Relaxed structures from a DFT study of Ge on Ga's site in Ga3AlAs4 (P-43m)

They can include metastable forms and reference structures, such as a clean host or a free molecule. Learned potentials proposed many of the starting structures, and made any amorphous part.

A periodic cell (Al6As24Ga17Ge, charge +1), relaxed in r2SCAN:
48
Lattice="-5.6712 -5.6712 5.6712 -5.6712 5.6712 5.6712 -5.6712 0 -11.3425" pbc="T T T"
As -7.109 1.412 -7.094
Ga -8.509 -2.808 -5.695
Al -5.649 -0.002 -5.678
Ga -8.527 2.864 -5.667
As -9.924 -4.257 -4.262
As -7.084 -1.415 -4.276
As -9.933 1.413 -4.266
As -4.265 1.414 -4.25
Ga -8.504 -0.003 -2.872
Ge -11.355 -2.844 -2.844
Ga -2.846 -0.017 -2.844
Ga -11.353 2.833 -2.844
Ga -5.685 2.824 -2.83
As -9.929 -1.425 -1.425
As -4.264 -1.428 -1.428
As -12.773 1.412 -1.422
As -7.106 1.398 -1.422
As -9.935 4.238 -1.422
Ga -8.505 -2.876 -0.001
Al -11.376 -0.003 -0.001
Al -5.683 -0.015 -0.015
Al -0.039 -0.002 -0.01
Ga -8.514 2.821 -0.004
As -12.772 -1.416 1.423
As -7.1 -1.427 1.397
As -9.928 1.392 1.4
As -4.282 1.413 1.41
As -7.101 4.241 1.412
Ga -5.677 -2.846 2.811
Ga -8.516 -0.023 2.826
Ga -2.852 -0.01 2.788
Ga -11.338 2.825 2.813
Ga -5.696 2.824 2.84
Ga -14.18 -0.01 2.864
As -7.095 -4.258 4.233
As -4.262 -1.414 4.231
As -12.75 1.413 4.244
As -9.935 -1.425 4.255
As -7.107 1.393 4.255
As -4.278 4.256 4.257
Ga -8.531 -2.875 5.65
Al -11.353 -0.017 5.67
Al -5.659 -0.002 5.655
Ga -8.523 2.822 5.657
As -7.107 -1.424 7.078
As -9.928 1.399 7.075
As -7.098 4.238 7.074
Ga -8.53 -0.002 8.524

A periodic cell (Al6As24Ga17Ge, atomic moments summing to 0.5 μB), relaxed in r2SCAN with forces of up to 0.11 eV/Å left:
48
Lattice="-5.6712 -5.6712 5.6712 -5.6712 5.6712 5.6712 -5.6712 0 -11.3425" pbc="T T T"
As -7.121 1.367 -7.069
Ga -8.506 -2.825 -5.677
Al -5.66 -0.005 -5.666
Ga -8.514 2.848 -5.682
As -9.895 -4.309 -4.288
As -7.083 -1.414 -4.259
As -9.93 1.422 -4.262
As -4.252 1.413 -4.251
Ga -8.5 0.007 -2.855
Ge -11.339 -2.841 -2.839
Ga -2.839 -0.02 -2.841
Ga -11.346 2.843 -2.841
Ga -5.667 2.829 -2.836
As -9.899 -1.379 -1.382
As -4.26 -1.425 -1.411
As -12.76 1.422 -1.421
As -7.089 1.413 -1.425
As -9.927 4.252 -1.419
Ga -8.501 -2.849 0.004
Al -11.359 0.006 0.006
Al -5.682 -0.006 -0.008
Al -0.021 -0.006 -0.014
Ga -8.512 2.824 -0.008
As -12.753 -1.432 1.412
As -7.092 -1.416 1.415
As -9.932 1.415 1.411
As -4.267 1.411 1.404
As -7.09 4.242 1.405
Ga -5.679 -2.842 2.827
Ga -14.16 -0.021 2.845
Ga -8.511 0.002 2.828
Ga -2.86 -0.019 2.813
Ga -11.342 2.832 2.835
Ga -5.678 2.826 2.829
As -7.097 -4.256 4.242
As -9.929 -1.413 4.247
As -4.27 4.256 4.25
As -4.268 -1.428 4.251
As -12.756 1.412 4.257
As -7.092 1.41 4.254
Ga -8.52 -2.848 5.657
Al -11.344 -0.005 5.671
Al -5.668 0.002 5.661
Ga -8.512 2.822 5.666
As -7.124 -1.387 7.058
As -9.932 1.415 7.086
As -7.096 4.249 7.081
Ga -8.525 0.007 8.518

A periodic cell (Al12As48Ga35Ge, atomic moments summing to 0.5 μB), relaxed in r2SCAN:
96
Lattice="5.6712 11.3425 5.6712 5.6712 5.6712 -11.3425 -5.6712 11.3425 -5.6712" pbc="T T T"
Ga 2.838 11.344 -14.173
Ga 0.003 14.173 -14.173
As 1.419 15.598 -12.757
As 4.257 12.756 -12.75
Al 0.004 11.336 -11.337
Ga 2.838 14.17 -11.34
Al -0.003 16.996 -11.328
Al 5.671 17.006 -11.34
Ga 2.84 19.842 -11.336
As 4.227 9.965 -9.95
As 1.418 12.76 -9.93
As 7.083 12.765 -9.926
As -1.42 15.592 -9.917
As 4.249 15.599 -9.925
As 1.41 18.43 -9.928
As 7.083 18.43 -9.929
As 4.254 21.267 -9.921
Ge 5.675 8.472 -8.502
Ga -2.832 11.345 -8.504
Ga 2.826 11.354 -8.495
Ga 0 14.169 -8.512
Ga 5.67 14.182 -8.503
Ga 2.833 17.013 -8.504
Ga 5.672 19.843 -8.502
Ga 2.836 22.687 -8.503
As 1.411 9.925 -7.091
As 7.117 9.974 -7.062
As -1.401 12.752 -7.093
As 4.258 12.762 -7.084
As 1.413 15.593 -7.096
As 7.091 15.598 -7.086
As 4.256 18.427 -7.085
As 1.416 21.269 -7.09
As 7.087 21.267 -7.089
As 4.258 24.099 -7.081
As 4.192 7.054 -7.025
Ga 2.835 2.835 -5.67
Al 0 5.666 -5.665
Ga -2.832 8.507 -5.667
Al -0.001 11.335 -5.666
Al 5.666 11.351 -5.658
Ga -2.807 14.181 -5.698
Ga 2.832 14.178 -5.672
Ga 8.508 14.17 -5.668
Al 0 17 -5.673
Al 5.669 17.006 -5.668
Ga 2.833 19.843 -5.672
Ga 8.502 19.837 -5.672
Ga 2.807 8.511 -5.644
As 4.253 9.926 -4.253
As -4.195 12.725 -4.322
As 1.416 12.757 -4.258
As 7.082 12.763 -4.251
As 4.251 15.595 -4.252
As 9.926 15.595 -4.253
As 1.414 18.421 -4.264
As 7.083 18.425 -4.252
As 4.248 21.269 -4.257
As 1.404 7.082 -4.245
As -1.407 9.919 -4.249
As -1.417 15.594 -4.249
Ga 2.837 5.67 -2.834
Ga -0.001 8.495 -2.829
Ga 5.668 8.502 -2.832
Ga -2.823 11.329 -2.834
Ga 2.83 11.336 -2.831
Ga 0.006 14.173 -2.831
Ga 5.663 14.171 -2.827
Ga 2.837 17.014 -2.834
Ga 8.494 16.994 -2.831
Ga 0.011 19.843 -2.84
Ga 5.664 19.845 -2.836
As 1.417 4.254 -1.42
As 4.255 7.084 -1.41
As 1.411 9.923 -1.416
As 4.251 12.75 -1.413
As -1.414 12.756 -1.416
As 1.42 15.598 -1.415
As 7.075 15.591 -1.414
As -1.407 18.434 -1.416
As 4.255 18.428 -1.41
As 1.423 21.263 -1.428
Al 0.009 5.675 -0.005
Ga 2.836 8.508 0.002
Al 5.671 11.336 0.003
Ga 2.838 14.172 0.003
Al 0.001 17.009 0.003
Al 0.004 22.663 -0.012
As 4.255 9.925 1.421
As 7.087 12.757 1.412
As 4.251 15.597 1.42
As 1.416 18.43 1.414
Ga 2.847 5.687 2.829
Ga 2.835 11.343 2.835
Ga 5.673 14.173 2.835
As 4.261 12.756 4.258

A periodic cell (Al12As48Ga35Ge, charge +1), relaxed in r2SCAN:
96
Lattice="5.6712 11.3425 5.6712 5.6712 5.6712 -11.3425 -5.6712 11.3425 -5.6712" pbc="T T T"
Ga 2.847 17.002 -14.144
As 4.253 12.75 -12.755
As 1.415 15.585 -12.756
As 4.246 24.094 -12.757
Al -0.001 11.341 -11.341
Ga 2.845 14.175 -11.334
Al 0.028 17.01 -11.335
Ga 2.85 19.82 -11.331
As 4.249 9.929 -9.929
As 1.421 12.753 -9.925
As -1.418 15.604 -9.938
As 4.257 15.602 -9.925
As 1.418 18.431 -9.915
As 4.25 21.271 -9.93
Ge 5.674 8.51 -8.51
Ga 2.824 11.354 -8.472
Ga -0.001 14.181 -8.508
Ga 5.673 14.189 -8.505
Ga 2.841 17.011 -8.498
Ga 5.672 19.848 -8.506
Ga 2.835 22.681 -8.503
Ga 5.672 25.507 -8.506
As 4.249 7.089 -7.092
As 1.398 9.928 -7.086
As 7.092 9.929 -7.085
As -1.429 12.764 -7.083
As 4.254 12.774 -7.086
As 1.413 15.598 -7.088
As 7.087 15.601 -7.085
As 4.254 18.436 -7.087
As 1.417 21.271 -7.084
As 7.092 21.271 -7.082
As 4.253 24.099 -7.087
Al 0 5.675 -5.677
Ga -2.838 8.507 -5.668
Ga 2.825 8.541 -5.661
Al -0.008 11.353 -5.663
Al 5.642 11.351 -5.663
Ga -2.825 14.215 -5.68
Ga 2.829 14.186 -5.665
Ga 8.499 14.173 -5.677
Al 0.01 17.026 -5.672
Al 5.661 17.01 -5.677
Al 11.311 17.005 -5.682
Ga 2.833 19.85 -5.67
Ga 8.493 19.817 -5.684
As 1.421 7.09 -4.263
As -1.423 9.931 -4.252
As 7.091 12.748 -4.263
As -4.253 12.756 -4.257
As 1.416 12.76 -4.253
As -1.399 15.602 -4.256
As 4.254 15.599 -4.254
As 9.926 15.584 -4.256
As 7.072 18.43 -4.256
As 4.251 21.273 -4.257
As 4.253 9.93 -4.243
As 1.416 18.439 -4.246
Ga 8.493 17 -2.869
Ga 2.845 5.681 -2.84
Ga 0.004 8.509 -2.83
Ga 5.673 8.511 -2.828
Ga 2.835 11.354 -2.826
Ga 0.014 14.184 -2.831
Ga 5.673 14.176 -2.845
Ga 2.835 17.016 -2.836
Ga 5.655 19.85 -2.838
Ga -0.005 19.853 -2.829
Ga 2.832 22.687 -2.837
As 1.417 4.259 -1.43
As 4.257 7.091 -1.415
As 1.418 9.93 -1.415
As -1.402 12.759 -1.415
As 4.26 12.768 -1.415
As 1.42 15.603 -1.412
As 7.092 15.601 -1.419
As 4.25 18.432 -1.414
As 1.417 21.277 -1.407
Al 0.029 5.682 -0.008
Ga 2.845 8.517 -0.003
Al 0.01 11.342 0.008
Al 5.671 11.346 -0.002
Ga 2.838 14.181 0.001
Ga 8.505 14.176 -0.004
Al -0.001 17.012 -0.001
As 1.419 7.103 1.415
As 4.26 9.93 1.417
As 1.419 12.764 1.419
As 7.088 12.759 1.414
As 4.257 15.603 1.411
As 1.416 18.428 1.415
Ga 2.847 5.683 2.804
Ga 2.831 11.336 2.829
Ga 5.672 14.18 2.822
Ga 2.835 17.01 2.832
As 4.253 12.76 4.24

A periodic cell (Al12As48Ga35Ge, charge -1), relaxed in r2SCAN:
96
Lattice="5.6712 11.3425 5.6712 5.6712 5.6712 -11.3425 -5.6712 11.3425 -5.6712" pbc="T T T"
As 4.248 12.742 -12.751
As 1.414 15.59 -12.76
As 4.242 24.087 -12.76
As 4.244 18.453 -12.72
Ga 2.747 19.943 -11.409
Al 5.658 5.695 -11.307
Ga 2.833 14.172 -11.339
Al 0.016 17.009 -11.327
Al 5.658 17.013 -11.34
Al 5.658 22.687 -11.336
As 4.205 9.973 -9.961
As 1.415 12.749 -9.925
As 7.102 12.742 -9.899
As -1.419 15.589 -9.929
As 4.247 15.593 -9.92
As 1.425 18.447 -9.936
As 7.074 18.422 -9.92
As 4.222 21.269 -9.947
As 7.084 24.103 -9.925
Ge 4.878 7.665 -9.336
Ga 2.836 11.355 -8.475
Ga -0.003 14.169 -8.515
Ga 5.664 14.164 -8.504
Ga 2.821 17.02 -8.512
Ga 8.502 17.006 -8.507
Ga 5.625 19.847 -8.539
Ga 2.825 22.686 -8.512
Ga 8.488 22.681 -8.502
Ga 5.656 25.509 -8.503
Ga 8.43 11.274 -8.401
As 6.927 9.78 -7.232
As 1.405 9.92 -7.084
As 4.269 12.749 -7.057
As -1.414 12.754 -7.095
As 1.406 15.595 -7.089
As 7.083 15.588 -7.08
As 4.248 18.423 -7.085
As 9.903 18.435 -7.09
As 1.405 21.262 -7.092
As 7.018 21.277 -7.128
As 4.235 24.103 -7.076
As 4.208 7.043 -7.026
Al -0.008 11.337 -5.666
Al 5.753 11.274 -5.733
Ga -2.79 14.205 -5.67
Ga 2.83 14.172 -5.672
Ga 8.507 14.157 -5.66
Al -0.006 17.009 -5.663
Al 5.668 17.009 -5.664
Ga 2.83 19.848 -5.673
Ga 8.446 19.888 -5.712
Al 5.652 22.687 -5.668
Ga 2.829 8.523 -5.647
As 1.411 7.077 -4.251
As 4.267 9.945 -4.264
As -4.136 12.725 -4.278
As 7.067 12.743 -4.26
As 1.407 12.754 -4.251
As 1.415 18.427 -4.257
As -1.411 9.909 -4.248
As -1.423 15.631 -4.225
As 4.245 15.592 -4.249
As 9.907 15.582 -4.236
As 7.083 18.422 -4.245
As 4.242 21.27 -4.248
Ga 2.831 5.658 -2.833
Ga -0.008 8.483 -2.829
Ga 5.656 8.496 -2.847
Ga -2.792 11.332 -2.8
Ga 2.82 11.32 -2.837
Ga 5.639 14.137 -2.84
Ga -0.02 14.169 -2.834
Ga 2.824 17.006 -2.829
Ga 8.454 16.955 -2.78
Ga -0.012 19.827 -2.831
Ga 5.66 19.839 -2.839
Ga 2.813 22.671 -2.816
As 1.413 4.243 -1.411
As 4.246 7.079 -1.414
As 1.401 9.911 -1.409
As 4.225 12.738 -1.408
As 7.016 15.549 -1.394
As 1.402 15.591 -1.41
As 4.239 18.431 -1.409
As 1.375 21.262 -1.414
Al 0.017 5.676 0.012
Ga 2.825 8.489 0.013
Al 5.66 11.33 0.001
Ga 2.821 14.172 0.009
Ga 8.485 14.172 0.008
Al 5.647 17.009 0.012
Ga 2.815 19.862 -0.003
As 4.249 9.914 1.418
As 7.077 12.745 1.424
As 4.239 15.594 1.429
Ga 5.659 14.164 2.841

A periodic cell (Al6As24Ga17Ge, charge +1), relaxed in HSE06 with forces of up to 0.11 eV/Å left:
48
Lattice="-5.6712 -5.6712 5.6712 -5.6712 5.6712 5.6712 -5.6712 0 -11.3425" pbc="T T T"
As -7.109 1.412 -7.094
Ga -8.509 -2.808 -5.695
Al -5.649 -0.002 -5.678
Ga -8.527 2.864 -5.667
As -9.924 -4.257 -4.262
As -7.084 -1.415 -4.276
As -9.933 1.413 -4.266
As -4.265 1.414 -4.25
Ga -8.504 -0.003 -2.872
Ge -11.355 -2.844 -2.844
Ga -2.846 -0.017 -2.844
Ga -11.353 2.833 -2.844
Ga -5.685 2.824 -2.83
As -9.929 -1.425 -1.425
As -4.264 -1.428 -1.428
As -12.773 1.412 -1.422
As -7.106 1.398 -1.422
As -9.935 4.238 -1.422
Ga -8.505 -2.876 -0.001
Al -11.376 -0.003 -0.001
Al -5.683 -0.015 -0.015
Al -0.039 -0.002 -0.01
Ga -8.514 2.821 -0.004
As -12.772 -1.416 1.423
As -7.1 -1.427 1.397
As -9.928 1.392 1.4
As -4.282 1.413 1.41
As -7.101 4.241 1.412
Ga -5.677 -2.846 2.811
Ga -8.516 -0.023 2.826
Ga -2.852 -0.01 2.788
Ga -11.338 2.825 2.813
Ga -5.696 2.824 2.84
Ga -14.18 -0.01 2.864
As -7.095 -4.258 4.233
As -4.262 -1.414 4.231
As -12.75 1.413 4.244
As -9.935 -1.425 4.255
As -7.107 1.393 4.255
As -4.278 4.256 4.257
Ga -8.531 -2.875 5.65
Al -11.353 -0.017 5.67
Al -5.659 -0.002 5.655
Ga -8.523 2.822 5.657
As -7.107 -1.424 7.078
As -9.928 1.399 7.075
As -7.098 4.238 7.074
Ga -8.53 -0.002 8.524

A periodic cell (Al6As24Ga17Ge, net moment 1 μB), relaxed in HSE06:
48
Lattice="-5.6712 -5.6712 5.6712 -5.6712 5.6712 5.6712 -5.6712 0 -11.3425" pbc="T T T"
As -7.121 1.367 -7.069
Ga -8.506 -2.825 -5.677
Al -5.66 -0.005 -5.666
Ga -8.514 2.848 -5.682
As -9.895 -4.309 -4.288
As -7.083 -1.414 -4.259
As -9.93 1.422 -4.262
As -4.252 1.413 -4.251
Ga -8.5 0.007 -2.855
Ge -11.339 -2.841 -2.839
Ga -2.839 -0.02 -2.841
Ga -11.346 2.843 -2.841
Ga -5.667 2.829 -2.836
As -9.899 -1.379 -1.382
As -4.26 -1.425 -1.411
As -12.76 1.422 -1.421
As -7.089 1.413 -1.425
As -9.927 4.252 -1.419
Ga -8.501 -2.849 0.004
Al -11.359 0.006 0.006
Al -5.682 -0.006 -0.008
Al -0.021 -0.006 -0.014
Ga -8.512 2.824 -0.008
As -12.753 -1.432 1.412
As -7.092 -1.416 1.415
As -9.932 1.415 1.411
As -4.267 1.411 1.404
As -7.09 4.242 1.405
Ga -5.679 -2.842 2.827
Ga -14.16 -0.021 2.845
Ga -8.511 0.002 2.828
Ga -2.86 -0.019 2.813
Ga -11.342 2.832 2.835
Ga -5.678 2.826 2.829
As -7.097 -4.256 4.242
As -9.929 -1.413 4.247
As -4.27 4.256 4.25
As -4.268 -1.428 4.251
As -12.756 1.412 4.257
As -7.092 1.41 4.254
Ga -8.52 -2.848 5.657
Al -11.344 -0.005 5.671
Al -5.668 0.002 5.661
Ga -8.512 2.822 5.666
As -7.124 -1.387 7.058
As -9.932 1.415 7.086
As -7.096 4.249 7.081
Ga -8.525 0.007 8.518

A periodic cell (Al6As24Ga17Ge, charge -1), relaxed in HSE06:
48
Lattice="-5.6712 -5.6712 5.6712 -5.6712 5.6712 5.6712 -5.6712 0 -11.3425" pbc="T T T"
As -7.084 -1.418 -9.898
Ga -8.54 -0.046 -8.433
As -7.109 1.392 -7.014
Al -11.316 0.025 -5.653
Al -11.333 -5.634 -5.629
Ga -8.453 -2.81 -5.647
Al -5.631 0.007 -5.648
Ga -8.508 2.875 -5.65
As -9.804 -4.276 -4.244
As -7.074 -1.368 -4.221
As -9.881 1.413 -4.235
Ge -12.131 -3.658 -3.651
Ga -5.669 -2.827 -2.833
Ga -14.187 0.025 -2.777
Ga -2.834 0.01 -2.835
Ga -11.336 2.81 -2.842
Ga -8.557 -0.047 -2.726
As -10.068 -1.537 -1.557
As -7.086 -4.206 -1.377
As -4.247 -1.411 -1.405
As -12.725 1.415 -1.38
As -7.072 1.424 -1.412
As -9.918 4.252 -1.418
Ga -8.57 -2.71 -0.06
Al -11.229 -0.042 -0.05
Al -5.654 0.023 0.014
Ga -8.489 2.845 0.002
As -9.883 -4.223 1.403
As -12.72 -1.384 1.404
As -7.085 -1.397 1.411
As -9.916 1.437 1.416
As -4.217 1.424 1.425
As -7.073 4.271 1.419
Ga -11.347 -2.84 2.81
Ga -5.704 -2.847 2.831
Ga -8.499 0.021 2.829
Ga -5.658 2.83 2.822
Ga -14.114 -0.012 2.884
As -9.964 -1.382 4.214
As -7.099 -4.246 4.261
As -4.297 -1.471 4.293
As -7.072 1.425 4.26
As -4.28 4.254 4.265
Ga -8.533 -2.766 5.638
Al -11.338 0.03 5.673
Ga -8.49 2.839 5.685
As -7.113 -1.341 7.083
As -9.916 1.425 7.108

A periodic cell (Al6As24Ga17Ge, charge +1), relaxed in DD-RSH-CAM:
48
Lattice="-5.6712 -5.6712 5.6712 -5.6712 5.6712 5.6712 -5.6712 0 -11.3425" pbc="T T T"
As -7.095 1.421 -7.103
Ga -8.51 -2.81 -5.692
Al -5.652 -0.001 -5.68
Ga -8.526 2.861 -5.67
As -9.938 -4.253 -4.26
As -7.082 -1.413 -4.278
As -9.934 1.41 -4.269
As -4.268 1.411 -4.256
Ga -8.506 -0.004 -2.871
Ge -11.352 -2.841 -2.845
Ga -2.845 -0.016 -2.845
Ga -11.353 2.833 -2.845
Ga -5.685 2.824 -2.831
As -9.941 -1.43 -1.43
As -4.266 -1.425 -1.426
As -12.771 1.41 -1.419
As -7.105 1.396 -1.422
As -9.937 4.242 -1.419
Ga -8.506 -2.873 -0.002
Al -11.376 -0.003 -0.002
Al -5.685 -0.016 -0.016
Al -0.042 -0.003 -0.008
Ga -8.513 2.821 -0.005
As -12.771 -1.415 1.417
As -7.1 -1.424 1.396
As -9.933 1.391 1.396
As -4.284 1.408 1.407
As -7.096 4.245 1.408
Ga -5.679 -2.846 2.812
Ga -8.518 -0.021 2.826
Ga -2.853 -0.009 2.793
Ga -11.339 2.824 2.816
Ga -5.694 2.824 2.838
Ga -14.182 -0.009 2.86
As -7.094 -4.26 4.238
As -4.264 -1.414 4.235
As -12.751 1.407 4.247
As -9.935 -1.425 4.258
As -7.101 1.389 4.257
As -4.28 4.259 4.261
Ga -8.529 -2.874 5.655
Al -11.349 -0.015 5.67
Al -5.66 -0.004 5.657
Ga -8.521 2.821 5.655
As -7.094 -1.431 7.085
As -9.928 1.397 7.075
As -7.099 4.241 7.074
Ga -8.528 -0.003 8.524

A periodic cell (Al6As24Ga17Ge, net moment 1 μB), relaxed in DD-RSH-CAM with forces of up to 0.10 eV/Å left:
48
Lattice="-5.6712 -5.6712 5.6712 -5.6712 5.6712 5.6712 -5.6712 0 -11.3425" pbc="T T T"
As -7.117 1.363 -7.066
Ga -8.506 -2.825 -5.677
Al -5.66 -0.004 -5.665
Ga -8.514 2.847 -5.682
As -9.899 -4.313 -4.292
As -7.078 -1.41 -4.264
As -9.934 1.418 -4.266
As -4.255 1.409 -4.254
Ga -8.5 0.006 -2.855
Ge -11.339 -2.841 -2.84
Ga -2.839 -0.021 -2.841
Ga -11.345 2.843 -2.841
Ga -5.667 2.829 -2.837
As -9.904 -1.374 -1.376
As -4.265 -1.42 -1.406
As -12.756 1.417 -1.418
As -7.085 1.409 -1.422
As -9.931 4.256 -1.414
Ga -8.501 -2.85 0.003
Al -11.36 0.007 0.007
Al -5.683 -0.005 -0.008
Al -0.022 -0.004 -0.014
Ga -8.512 2.823 -0.008
As -12.749 -1.428 1.407
As -7.087 -1.412 1.41
As -9.936 1.411 1.407
As -4.27 1.407 1.4
As -7.086 4.246 1.4
Ga -5.679 -2.842 2.826
Ga -14.16 -0.022 2.845
Ga -8.511 0.001 2.828
Ga -2.86 -0.02 2.813
Ga -11.342 2.832 2.835
Ga -5.678 2.826 2.828
As -7.092 -4.26 4.245
As -9.934 -1.408 4.252
As -4.272 -1.423 4.256
As -12.752 1.408 4.26
As -7.087 1.406 4.257
As -4.275 4.26 4.255
Ga -8.52 -2.849 5.657
Al -11.345 -0.004 5.672
Al -5.668 0.004 5.662
Ga -8.512 2.822 5.666
As -7.12 -1.383 7.053
As -9.936 1.411 7.082
As -7.092 4.253 7.076
Ga -8.525 0.006 8.517

A periodic cell (Al6As24Ga17Ge, charge -1), relaxed in DD-RSH-CAM:
48
Lattice="-5.6712 -5.6712 5.6712 -5.6712 5.6712 5.6712 -5.6712 0 -11.3425" pbc="T T T"
As -7.08 -1.414 -9.9
Ga -8.535 -0.041 -8.431
As -7.097 1.397 -7.012
Al -11.313 0.027 -5.653
Ga -8.504 2.88 -5.65
Al -11.331 -5.632 -5.626
Ga -8.454 -2.805 -5.647
Al -5.627 0.009 -5.646
As -9.809 -4.272 -4.24
As -7.072 -1.362 -4.223
As -9.878 1.411 -4.24
Ge -12.129 -3.655 -3.648
Ga -5.679 2.828 -2.861
Ga -5.67 -2.829 -2.837
Ga -14.185 0.024 -2.772
Ga -2.833 0.009 -2.833
Ga -11.337 2.807 -2.844
Ga -8.565 -0.054 -2.723
As -10.093 -1.551 -1.573
As -7.083 -4.206 -1.372
As -4.25 -1.411 -1.404
As -12.723 1.413 -1.374
As -7.074 1.416 -1.409
As -9.923 4.252 -1.416
Ga -8.579 -2.707 -0.068
Al -11.228 -0.047 -0.056
Al -5.653 0.023 0.014
Ga -8.488 2.845 0.002
As -9.882 -4.225 1.402
As -12.717 -1.376 1.403
As -7.087 -1.395 1.402
As -9.918 1.43 1.41
As -4.217 1.422 1.423
As -7.07 4.274 1.417
Ga -5.706 -2.848 2.826
Ga -8.5 0.019 2.83
Ga -5.658 2.828 2.822
Ga -14.115 -0.01 2.889
As -9.968 -1.382 4.219
As -7.095 -4.248 4.267
As -4.301 -1.467 4.292
As -7.07 1.42 4.263
As -4.285 4.256 4.269
Ga -8.528 -2.764 5.642
Al -11.338 0.03 5.674
Ga -8.489 2.839 5.686
As -7.101 -1.338 7.088
As -9.915 1.42 7.106

A periodic cell (Al6As24Ga17Ge, charge -1), relaxed in r2SCAN:
48
Lattice="-5.6712 -5.6712 5.6712 -5.6712 5.6712 5.6712 -5.6712 0 -11.3425" pbc="T T T"
Ga -8.542 -0.047 -8.441
As -7.119 1.387 -7.012
Ga -8.458 -2.81 -5.653
Al -11.322 0.026 -5.657
Al -11.338 -5.634 -5.627
Al -5.633 0.006 -5.649
Ga -8.511 2.87 -5.643
As -9.796 -4.283 -4.248
As -7.076 -1.373 -4.228
As -9.888 1.409 -4.237
As -12.756 4.246 -4.23
Ge -12.126 -3.657 -3.65
Ga -5.671 -2.824 -2.834
Ga -14.19 0.026 -2.78
Ga -2.835 0.011 -2.836
Ga -11.334 2.811 -2.843
Ga -8.546 -0.038 -2.733
As -10.044 -1.516 -1.534
As -7.082 -4.209 -1.378
As -4.245 -1.411 -1.407
As -12.729 1.417 -1.386
As -7.068 1.429 -1.41
As -9.913 4.252 -1.416
Ga -8.559 -2.717 -0.049
Al -11.239 -0.031 -0.04
Al -5.656 0.019 0.012
Ga -8.485 2.847 0.005
As -9.886 -4.228 1.403
As -12.722 -1.39 1.406
As -7.081 -1.395 1.418
As -9.913 1.442 1.42
As -4.225 1.422 1.423
As -7.072 4.272 1.422
Ga -11.344 -2.841 2.809
Ga -5.703 -2.85 2.832
Ga -8.501 0.02 2.83
Ga -5.654 2.833 2.823
Ga -14.108 -0.014 2.885
As -9.965 -1.382 4.216
As -7.101 -4.248 4.257
As -4.298 -1.465 4.29
As -7.074 1.426 4.254
As -4.278 4.256 4.27
Ga -8.537 -2.773 5.635
Al -11.338 0.028 5.676
Ga -8.49 2.837 5.683
As -7.123 -1.339 7.075
As -9.917 1.426 7.106
